First-principles data

acetylacetone (enol) adsorbed on 4H-SiC(000-1), with one H on each top C atom, molecular adsorbate, areal density 1.02 nm⁻²
functional: r2SCAN+rVV10
remark: not checked against measurements
adsorption energy, defined as E(adsorbate/surface) − E(surface) − E(free adsorbate): -0.49 eV